Simulation summary

RPBE//rev-vdW-DF2 run on reaction Ir(EtCp)(cod)* → Ir(cyclo[CCH2CH2CHCHCH2CH2CH])(EtCp)* + H* on Ir(211), cod: 1,5-cyclooctadiene (remark: the top lies below the separated reactants or products) finished: activation energy from the adsorbed reactant = -0.08 eV, saddle-point energy with respect to the gaseous reactant = -0.70 eV
ωB97M-V//ωB97X-D3(BJ) run on gaseous NbI3, name: niobium triiodide (remark: not checked against measurements; unsure, as CCSD(T) disagrees) finished: first vertical ionization energy = 7.73 eV
rev-vdW-DF2//r2SCAN+rVV10 run on clean TiN(100), reaction MoO2Cl2 → MoO2Cl2* (between the inhibitors) at a full inhibitor layer of aniline (bound by aniline → C6H6N* + ½ H2; 4.5 per nm²), 1.78 nm² cell (remark: not checked against measurements) finished: reaction energy from the separated reactants to the adsorbed products = -2.20 eV
ωB97M-V//r2SCAN+rVV10 run on a-SiO2 with an OH site density of 4.1 sites/nm², reaction C6H12BO3* + H* → C6H13BO3 at a full inhibitor layer of pinacolborane (bound by HBpin + H* → BC6H12O2* + H2; 2.8 per nm²), 1.45 nm² cell (remark: r2SCAN+rVV10 missed its lab check on layers' densities and losses; one patch of a glass that a learned potential made; the reference surface relaxed to a lower form; the slab has a lower form) finished: reaction barrier = 1.81 eV, heat of reaction at the DFT energy level (ΔE), to adsorbed products = 1.48 eV, E_rxn, separated final state = 2.26 eV, desorption energy of the gaseous by-product = 0.78 eV
ωB97M-V/SMD//B3LYP-D4 with no outer waters run on aqueous species RuO2F3(H2O)⁻, distorted octahedral, triplet finished: ε_HOMO = -10.010 eV, energy of the lowest unoccupied molecular orbital (which may be diffuse) = -1.708 eV, implicit-solvent free energy of solvation = -276.3 kJ mol⁻¹, dipole moment relative to the centre of mass = 5.84 D
rev-vdW-DF2 run on HCOO adsorbed on Mo(110) precovered with 6.2 O per nm², 1.12 nm² cell finished: nearest surface Mo distance from adsorbate O = 2.16 angstrom, longest intra-adsorbate O-C bond length = 1.30 angstrom, intramolecular C–H bond length of the adsorbed species = 1.10 angstrom
HSE06 on r2SCAN geometries run on amorphous InGaZnO4 generated with a cooling rate of 270 K/ps, O atom (bonded to 2 In and 2 Zn; 2.64 Å from the defect) at interstitial H (charge +1; as a hydroxyl; nearest metals Ga at 2.4 Å, Zn at 2.5 Å, Zn at 2.6 Å, In at 2.9 Å and Zn at 2.9 Å) (remark: such values missed their lab check; a learned potential made the glass; includes a lasting rearrangement of the glass) finished: electric quadrupole coupling constant C_Q of the O-17 nucleus = 2.21 MHz
rev-vdW-DF2//r2SCAN+rVV10 run on OH/H-terminated Si(100)-(2×1), one of each per dimer, with all OH groups on the same side of the dimer row, reaction O-H* + HfCl4 → O-HfCl3* + HCl (first ligand exchange), 1.18 nm² cell (remark: r2SCAN+rVV10 missed its lab check on barriers) finished: surface reaction barrier from the adsorbed reactant, E_act = 0.65 eV, apparent barrier referenced to separated reactants = -0.38 eV, reverse reaction barrier relative to the adsorbed product state = 0.25 eV, overall reaction barrier, maximum energy rise from any state to a subsequent state, including product desorption = 0.65 eV
harmonic transition-state theory on rev-vdW-DF2 run on SiHI2* → SiHI* + I* on the Si-terminated Mo3Si(110) surface (remark: this method missed its lab check on barriers) finished: log10(k1/s⁻¹), forward step, T = 200 °C = 10.7, log10(k1/s⁻¹), forward step, T = 300 °C = 11.1, log10(k1/s⁻¹), forward step, T = 400 °C = 11.3, log10 of the backward rate constant in site⁻¹ s⁻¹ at 300 °C and unit coverages = 10.5
PBE0-D3(BJ)//ωB97X-D3(BJ) run on gas-phase dissociative electron attachment e⁻ + AsHEt → AsH⁻ + C2H5 (remark: not checked against measurements) finished: reaction threshold energy from thermochemistry at 0 K = 1.34 eV
PBEsol at r2SCAN's lattice run on β-Ga2O3 [C2/m], In on Ga's site next to interstitial H, charge +1, at a 6-fold site of Ga, C1 symmetry, local vibrational mode: the 2nd highest of 3, a bend or wag of H across its bond to O finished: ω_harm (80-site cell, 1 k-point) = 1247 1/cm
r2SCAN-D4//ωB97X-D3(BJ) run on gas-phase DEA reaction SnBrI2 + e⁻ → SnBrI⁻ + I (remark: not checked against measurements) finished: reaction threshold energy from thermochemistry at 0 K = -0.75 eV
optB88-vdW//rev-vdW-DF2 run on formation of Ti(N(CH3)2)2Cl* and AlH2Cl* from Ti(N(CH3)2)2Cl2* and AlH2* on the Al termination of γ-TiAl(110) (remark: this method puts whole depositions too far uphill; a bond is so stretched that an adsorbate may be little more than its pieces) finished: reaction energy for separately adsorbed reactants and products = -0.19 eV
B2GP-PLYP-D3(BJ)//ωB97X-D3(BJ) run on the gas-phase dissociative electron attachment e⁻ + c-C2H4O → C2H3O⁻ (SMILES [CH]1CO1) + H, parent molecule: ethylene oxide (remark: not checked against measurements) finished: reaction threshold energy from thermochemistry at 0 K = 3.93 eV
HSE06-D3(BJ)//r2SCAN+rVV10 run on adsorbate-free, SrO-terminated (001) slab of tetragonal SrTiO3, etch step CH3F(g) → CH3 (on 1 O) + F (on 2 Sr) (CH3F breaking its C-F bond), 1.21 nm² cell (remark: not checked against measurements) finished: reactant adsorption energy before reaction (negative means binding) = -0.45 eV, reaction energy relative to the separated reactants = -1.72 eV
r2SCAN+rVV10 run on β-Si3N4(0001) with 6.0 NH2 and 6.0 NH per nm², C atom (in C6H20N4Ta; bonded to 3 H and N; one of 6 alike) of the adsorbed product of the step N-Ta(NMe2)4* + NH3 → N-Ta(NH2)(NMe2)3* + HNMe2 (earlier: Ta(NMe2)5 binds at N-H and loses NMe2 as HNMe2), coverage 0.67 per nm² (remark: the product may have lower forms) finished: minimum bond distance r_min(C–H) = 1.09 angstrom, maximum C–H bond length = 1.10 angstrom, d(C–N) = 1.45 angstrom, vertical distance above the highest heavy atom of the adsorbate-free surface = 3.6 angstrom
r2SCAN+rVV10 run on amorphous Si2N2O network, reaction Si-N + H2 → Si-H + H-N of one molecule with one Si-N bond, at one 1.75 Å bond picked as typical, with the attacked Si bonded to 1 O and 3 N, and the leaving N to 3 Si at angles of 119° and 132° to the bond (remark: this method missed its lab check on reaction energies; a learned potential made the glass) finished: ΔEr with respect to the isolated gas molecule and the empty glass host (exothermic if < 0) = 1.71 eV
ωB97M-V/SMD//B3LYP-D4 run on the second transition state in the aqueous cleavage of the Si-O bond of Si(OH)3-OSn(OH)3 (a cluster model of a silicate of Sn) by F⁻, 3 further explicit waters, etchant at 1 mol/L, associative path; at this point: 2 H transfers finished: Si(central)–O(leaving) Wiberg index = 0.57, intrinsic atomic orbital partial charge on the central silicon atom = 1.90 e, partial charge on the leaving oxygen from intrinsic atomic orbital analysis = -0.97 e
ωB97M-V/SMD//B3LYP-D4 run on first transition state in the aqueous cleavage of the Si-Si bond of SiH-Si at a corner of a ten-atom cage cut from silicon and capped with H, as on a (111) face (a cluster model of silicon) by water, 3 further explicit waters, in pure water, associative path; at this point: Si-O forms and 2 H transfers finished: Wiberg bond order (WBO) of the silicon–silicon bond to the leaving group = 0.96, intrinsic atomic orbital partial charge on the central silicon atom = 0.41 e, partial charge on the leaving silicon from intrinsic atomic orbital analysis = 0.19 e, Wiberg bond order of the Si–O bond being formed = 0.38
HSE06 on r2SCAN geometries run on a-In–Ga–Zn–O with cation ratio In:Ga:Zn = 2:1:2, In atom (neighbours O at 2.09, 2.12, 2.13, 2.21, 2.23 and 2.46 Å; nearest metal Zn at 2.88 Å; 5.36 Å from the defect) at an O vacancy holding one H (charge 0; as H on metal; the missing O was bonded to 2 In and 1 Ga; nearest metals Ga at 1.6 Å, In at 1.8 Å, In at 3.2 Å, Ga at 3.2 Å and Zn at 3.5 Å) (remark: a learned potential made the glass; this form is never the stable one in HSE06) finished: s-channel spin population in the atom's projector augmented-wave sphere = 0.002 electrons, l = 1 projected spin population in the atom's PAW augmentation sphere = 0.001 electrons, d-orbital spin population in the atom's PAW sphere = 0.001 electrons
r2SCAN+rVV10 run on HCl-adsorbed bixbyite In2O3(111) (6.8 HCl/nm², initially bare), 1.78 nm² cell (remark: a rebuilt layer, which a real surface needn't reach) finished: mean net atomic charge (Bader) of added Cl with 1 In neighbors = -0.61 e, mean Cl-In bond distance for added Cl coordinated to 1 In = 2.415 angstrom
LC-ωPBE-D3(BJ)/SMD//B3LYP-D4 run on breaking of the Ge-Sn bond in a cluster model of GeSn, Ge(OH)3-SnH3, on reaction with HF in the aqueous phase, 3 further explicit waters, etchant at 1 mol/L, associative path (remark: this method missed its lab check) finished: free energy of activation ΔG_act (25 °C, max. rise from reactants or any prior minimum) = 144.6 kJ mol⁻¹, log10(k_Eyring/s⁻¹) per bond at 25 °C with 1 mol/L etchant = -12.5
r2SCAN+rVV10 run on P21/c HfO2 co-doped with 12.5% Gd and 6.25% Si on the cation sublattice, charge-compensated by vacancies on 3.12% of O sites, stress-free, one quasi-random Hf26Gd4Si2O62 cell finished: mean static dielectric constant at fixed strain = 16.6, lowest principal clamped static permittivity ε^S = 14.2, median principal value of the static relative permittivity tensor, constant strain = 17.1, largest principal static relative permittivity ε^S = 18.5
r2SCAN+rVV10//rev-vdW-DF2 run on fragmentation of adsorbed CHCHCHCC into C2H2 and CHCC adspecies on Si-terminated NbSi2(10-12) (remark: the same calculation in rev-vdW-DF2 missed its lab check; the barrier may be far too high, as the path may not begin at the reactant's lowest pose) finished: activation energy from the adsorbed reactant = 1.77 eV